Q: What does GGA-PBEsol give for Ba2Bi (space group I4/mmm)?
A: The atomic volume is 42.9 Å^3/atom.

Task: estimate the rSCAN result for In2AlN3 (space group P3m1).
Answer: calculated bandgap energy 0.69 eV

Task: estimate the GGA-PBE result for ordered Hg0.5Mg0.5Se0.5Te0.5 (space group Pmm2).
Answer: E_form -0.60 eV atom⁻¹

Q: What does GGA-PBEsol give for ThNCl (space group P4/nmm)?
A: The E_form is -2.22 eV atom⁻¹.

Task: estimate the GGA-PBEsol result for Zr2CoP (space group P21/m) (remark: doubtful: it includes the strain energy of another functional's geometry).
Answer: E_form -1.03 eV atom⁻¹

Task: estimate the HSE result for a free-standing 2D crystal of BiInSeTe2 (remark: doubtful).
Answer: CBM depth below vacuum 4.67 eV

Task: estimate the r2SCAN+D3(BJ) result for ordered Sn0.5Ge0.5SSe (space group P3m1) ((1+1) SL).
Answer: E_form -0.35 eV atom⁻¹

Q: What does GGA-PBE give for ordered Al0.25In0.25Ga0.5Sb (space group P-4m2) ((1+1) SL)?
A: The E_form is -0.14 eV atom⁻¹.

Task: estimate the GGA-PBEsol result for Y2PtAuZn2 (space group P4mm) (2 + 2 superlattice).
Answer: mass per unit volume 10.17 g/cm³, ⟨d_NN⟩ 2.822 Å, average distance between Pt and its 14 nearest neighbours 3.085 Å and average distance between Au and its 14 nearest neighbours 3.127 Å

Task: estimate the PBE+D3 result for a free-standing 2D crystal of Zn2PI (remark: doubtful).
Answer: valence band maximum below the vacuum level 4.40 eV

Q: What does GGA-PBEsol give for AgGaSeTe (space group P3m1)?
A: The E_form is -0.16 eV atom⁻¹.

Task: estimate the r2SCAN+rVV10 result for a sheet of BiSbSTe2 (two layers, parallel, Te over Sb) (remark: doubtful).
Answer: CBM depth below vacuum 5.50 eV

Task: estimate the GGA-PBE result for ScInAlN3 (space group Cm).
Answer: m_e* 0.24 m_0

Q: What does r²SCAN give for CoPdPtNi2 (space group Pm) ((1+1) SL)?
A: The net spin moment is 0.81 μB/atom.

Task: estimate the B3LYP result for anatase HfO2.
Answer: calculated bandgap energy 6.33 eV
Measurements on HfO2 (amorphous) find a band gap of 5.7 eV (electron energy loss spectroscopy).

Q: What does PET-MAD-S 1.6 (machine-learned potential) give for WTiIr2 (space group Pmm2)?
A: The atomic volume is 15.0 Å^3/atom.

Task: estimate the PW91 result for ordered Ta0.5Nb0.5C (space group P-6m2).
Answer: N(E) within ~0.4 eV of E_F 0.417 states/eV per atom

Q: What does rev-vdW-DF2 give for a free-standing 2D crystal of WS2 (2L, parallel orientation, S eclipsing S)?
A: The CBM depth below vacuum is 4.08 eV.

Task: estimate the GGA-PBEsol result for FeSeS (space group P21212) ((2+2) SL).
Answer: E_form -0.55 eV atom⁻¹

Task: estimate the PET-MAD-S 1.6 (machine-learned potential) result for ordered Cd0.5Zn0.25Hg0.25Se0.5Te0.5 (space group Pc) ((2+2) SL).
Answer: Voigt–Reuss–Hill shear modulus 16.50 GPa, Young's modulus E in the Hill approximation 44.04 GPa, Poisson's ratio ν_H in the Hill approximation 0.335, polycrystalline longitudinal elastic wave velocity v_l 3.279 km s⁻¹, polycrystalline shear wave velocity 1.634 km s⁻¹ and θ_D from the mean sound velocity 175.0 K

Q: What does DFT-LDA give for a sheet of In2GaSe4 (two layers, parallel, Se over Se) (remark: doubtful)?
A: The work function Φ is 4.48 eV.

Q: What does r²SCAN give for ordered Ru2ZnSn0.5Ge0.5 (space group P4/mmm) ((3+3) SL)?
A: The E_form is -0.04 eV atom⁻¹.

Task: estimate the PBE+D3(BJ) result for VSnSe2S2 (space group P2/m) ((2+2) SL).
Answer: average distance between Se and its 3 nearest neighbours 2.603 Å and average distance between S and its 3 nearest neighbours 2.496 Å

Task: estimate the PBE+D3(BJ) result for a sheet of TiS2 (two layers, turned 180°, S over Ti).
Answer: calculated bandgap energy 0.00 eV